DFT results

Calculations on a Cl_S center in orthorhombic Cd3STe2 (Imm2) (1 in 5) with r2SCAN meta-GGA yield a calculated width of the largest electronic gap close to EF of 0.966 eV and a calculated energy of the lowest unoccupied state relative to the highest occupied state of 0.000 eV.
With PET-OMAD-S+D3(BJ) (machine-learned potential), we obtain for Ga5P2As3 (Imm2) an incompressibility of 75 GPa.
With GGA-PBEsol, we obtain for tetragonal La5P4S (I4/mmm) a ΔHf of -1.73 eV atom⁻¹.
Calculations on a Co_Ru center in tetragonal RuIr3 (I4/mmm) (1 in 8) with r2SCAN+rVV10 (remark: doubtful) yield a net spin magnetic moment per cell of 2.523 Bohr magnetons.
With GGA-PBEsol, we obtain for a Cd_Ga center in hexagonal Ti4GaSiC2 (P-6m2) (1 in 4) an electronic density of states near the Fermi level (within about 0.4 eV) of 0.399 states/eV per atom.
With MACE-MPA-0+D3(BJ) (machine-learned potential), we obtain for triclinic Sb12Se2Te21 (P1) (far pair) (remark: doubtful: the cell's symmetry or starting geometry may have kept it from a lower structure) a pair binding energy (negative = bound) of -0.100 eV.
Calculations on monoclinic EuGa (C2/m) with GGA-PBEsol yield an incompressibility of 43 GPa.
With r2SCAN+rVV10, we obtain for a Fe_Pt center (site 2 of 2) in triclinic Hf2Pt2Se3Te5 (P1) (1 in 4) a length of lattice vector a of 3.862 Å, a cell parameter along the b axis of 6.686 Å, a c lattice constant of 12.77 Å, a ⟨dNN⟩ (dopant site, 6-fold coordination) of 2.551 Å and a relative change in volume per atom of -0.898 %.
Calculations on a neutral Mg-on-Zn antisite in MgZnO2 (P-4m2) (32-atom cell) with r2SCAN+rVV10 yield a calculated width of the largest electronic gap close to EF of 2.410 eV and a calculated energy of the lowest unoccupied state relative to the highest occupied state of 2.410 eV. In experiments on Mg0.5Zn0.5O (alloy), the band gap is 4.5 eV (film, metastable solid solution).
With N12, we obtain for trigonal In6TeS2Se3 (P3m1) (remark: doubtful: it includes the strain energy of another functional's geometry) a ΔHf of -0.38 eV atom⁻¹.
Calculations on YScTe (P4/nmm) with HLE17 yield a calculated energy gap of 0.00 eV.
Calculations on a Ni_Cr center in tetragonal V7Cr (I4/mmm) (1 in 4) with PET-OMat-S (machine-learned potential) yield a substitution energy E_sub of -0.60 eV.